With GGA-PBEsol, we obtain for La3YNi4O10 [Pm] an effective mass of electrons of 1.72 m₀.
With rVV10, we obtain for a sheet of Zr2TiS4Se2 [#8] (2-layer) (remark: doubtful) an effective mass of electrons of 0.58 m₀.
With r²SCAN, we obtain for AgHg2AlS4 [#121] an effective mass of electrons of 0.14 m₀.
Calculations on MgIn2Te4 [Ama2] with WC yield an effective mass of electrons of 0.11 m₀.